{"compound": "Cl diffusion along the coincidence interface of Cu(111) with Ta-terminated rock-salt TaN(111)", "system": "matched at 13:9 surface cells, rotated by 13.9°, TaN strained by -2.3% and -2.3%", "method": "GGA-PBEsol", "remark": "the same calculation in r2SCAN missed its lab check; an idealized interface", "activation energy for migration of the Cl–vacancy pair on Cu sites along [-101] [eV]": 2.06, "activation energy for migration of the Cl–vacancy pair on Cu sites along [1-21] [eV]": 2.06}